Simulation summary

[DFT (r2SCAN)] W3V (Immm), on the lattice of TaW3: phonon-limited resistivity at 300 K = 6 μΩ cm
[DFT-PBEsol] PtGe (platinum monogermanide) (P4/nmm): phonon-limited resistivity at 300 K = 11 μΩ cm
[DFT-PBEsol] MgZr3 (Cmcm): phonon-limited resistivity at 300 K = 105 μΩ cm
[DFT-PBEsol] L12 niobium trialuminide: phonon-limited resistivity at 300 K = 29 μΩ cm; vs observed: NbAl3 (I4/mmm): resistivity = 49 μΩ cm (293 K)
[DFT (r2SCAN)] PdCuIn4 (I422): phonon-limited resistivity at 300 K = 12 μΩ cm
[DFT-PBEsol] VNb3TaN5 (P3m1) (remark: doubtful): phonon-limited resistivity at 300 K = 36 μΩ cm
[DFT (r2SCAN)] AlIn2Zr3 (P4/mmm): phonon-limited resistivity at 300 K = 19 μΩ cm
[DFT (r2SCAN)] rock-salt HfN (Fm-3m), -1% biaxial strain in the (111) plane: phonon-limited resistivity at 300 K = 15 μΩ cm; vs observed: unstrained HfN (fcc, Fm-3m): resistivity = 33 μΩ cm
[DFT (r2SCAN)] NbTa2B4 (Immm): phonon-limited resistivity at 300 K = 9 μΩ cm
[DFT (r2SCAN)] Cu3Ag2 (C2/m): phonon-limited resistivity at 300 K = 2 μΩ cm
[DFT (r2SCAN)] CaPdZnGa2 (I-4m2): phonon-limited resistivity at 300 K = 19 μΩ cm
[DFT-PBEsol] SnPtRuSc (I-4m2): phonon-limited resistivity at 300 K = 11 μΩ cm
[DFT-PBEsol] Ti4AlSiC2 (P-6m2): phonon-limited resistivity at 300 K = 18 μΩ cm
[DFT (r2SCAN)] In3PdLa (I4mm): phonon-limited resistivity at 300 K = 28 μΩ cm
[DFT (r2SCAN)] MoNbTaSi6 (P2): phonon-limited resistivity at 300 K = 46 μΩ cm
[DFT-PBEsol] AlZr6O (R-3): phonon-limited resistivity at 300 K = 113 μΩ cm
[DFT-PBEsol] Zn2Pd3Hf (P4/mmm), on the lattice of NbPd3Zn2: phonon-limited resistivity at 300 K = 11 μΩ cm
[DFT-PBEsol] Hf2CB (P4/nmm): phonon-limited resistivity at 300 K = 10 μΩ cm
[DFT (r2SCAN)] Cu3Si (tricopper silicide) (P6_3/mmc): phonon-limited resistivity at 300 K = 6 μΩ cm; vs observed: Cu3Si (phase not stated): resistivity = 53 μΩ cm (film, 293 K)
[DFT (r2SCAN)] VMoSi (Ima2): phonon-limited resistivity at 300 K = 52 μΩ cm
[DFT (r2SCAN)] Pd3Cu (P63/mmc): phonon-limited resistivity at 300 K = 12 μΩ cm
[DFT (r2SCAN)] LaNb2Al4 (I4/mmm): phonon-limited resistivity at 300 K = 71 μΩ cm
[DFT-PBEsol] RuCu3 (Cmmm): phonon-limited resistivity at 300 K = 6 μΩ cm
[DFT-PBEsol] ordered Sr0.5Ca0.5Cu (Fm-3m): phonon-limited resistivity at 300 K = 18 μΩ cm